formula & symmetry & theory & result \\
\hline
monoclinic La₂HfWO₈ & C2, #5 & hybrid DFT (HSE06) & calculated minimum vertical gap between the valence and conduction bands 4.49 eV; ρ_calc 7.66 g/cm³; ΔE vs. competing phases 40 meV atom⁻¹ \\
SiPN3 & Cc & r2SCAN+rVV10 & calculated minimum vertical gap between the valence and conduction bands 5.01 eV \\
trigonal Ag₂PdF₆ & P3̄m1, #164 & hybrid DFT (HSE06) & calculated minimum vertical gap between the valence and conduction bands 2.89 eV \\
SrGa2S4 & Fddd & hybrid DFT (HSE06) & calculated minimum vertical gap between the valence and conduction bands 4.01 eV \\